Computed values

* Zr (space group P6₃/mmc): r2SCAN meta-GGA modulus of rigidity 27.8 GPa, modulus of elasticity in tension 75.5 GPa, Poisson's ratio 0.36, ρ_calc 6.42 g/cm^3, incompressibility K 89.3 GPa, universal anisotropic index 0.35; vs lab value: Zr (hcp, P63/mmc): shear modulus 34.5 GPa, Young's modulus 96 GPa, Poisson's ratio 0.33 (polycrystal, 97.6% purity, textured); Zr (hexagonal, P63/mmc): bulk modulus 91 GPa; Zr (α, P63/mmc): density 6.5 g/cm³